Computed values

We ran PBEsol on MgHfIrAl (F-43m, #216) and found that its highest Γ-point phonon frequency of the simulation cell is 365.1 cm⁻¹.
When ordered Fr2Se0.5S2.5 (Cm, #8) is calculated with r2SCAN, the highest Γ-point phonon frequency of the simulation cell is 461.4 cm⁻¹ and the excess enthalpy over a mechanical mixture of Cmc21 Fr2Se3 and Cmc21 Fr2S3 is -0.355 meV/atom.
When MgCd3Te3S (Cm) is calculated with HSE06, the highest Γ-point phonon frequency of the simulation cell is 316.5 cm⁻¹ and the excess enthalpy over a mechanical mixture of I-42m MgCd3Te4 and I-42m MgCd3S4 is 19.13 meV/atom.
We ran HSE06 on LiCuGa2S4 (I-42m) and found that its highest Γ-point phonon frequency of the simulation cell is 412.4 cm⁻¹.
We ran r2SCAN on Na2BaSrAs2 (P-4m2, #115) and found that its highest Γ-point phonon frequency of the simulation cell is 178.4 cm⁻¹ and its excess enthalpy over a mechanical mixture of F-43m NaSrAs and F-43m NaBaAs is 6.025 meV/atom.
We ran r2SCAN+D3(BJ) on Ge2STe2Se (Cm, #8) and found that its highest Γ-point phonon frequency of the simulation cell is 387.9 cm⁻¹ and its excess enthalpy over a mechanical mixture of Cm Ge2SSe3 and Cm Ge2STe3 is 5.448 meV/atom.
We ran PET-OMAD-S (machine-learned potential) on Ca2PbTe3 (Immm, #71) and found that its highest Γ-point phonon frequency of the simulation cell is 184.3 cm⁻¹.
When MgLaLuSiO6 (R3, #146) is calculated with r2SCAN, the highest Γ-point phonon frequency of the simulation cell is 763.6 cm⁻¹ and the excess enthalpy over a mechanical mixture of R-3 MgLa2SiO6 and R-3 MgLu2SiO6 is 25.91 meV/atom.
When Hg2IrCu3 (R-3m, #166) is calculated with PET-MAD-S 1.6 (machine-learned potential), the highest Γ-point phonon frequency of the simulation cell is 301.1 cm⁻¹.
When InAlSSe (Pm, #6) is calculated with HSE06+D3, the highest Γ-point phonon frequency of the simulation cell is 448.2 cm⁻¹.
We ran r2SCAN on Fr2CuAgSO3 (Cm, #8) and found that its highest Γ-point phonon frequency of the simulation cell is 609.9 cm⁻¹.
We ran r2SCAN+D3(BJ) on Y4Ge2BrCl3 (Cm) and found that its highest Γ-point phonon frequency of the simulation cell is 242.7 cm⁻¹ and its excess enthalpy over a mechanical mixture of P-3m1 Y2GeCl2 and P-3m1 Y2GeBr2 is 1.361 meV/atom.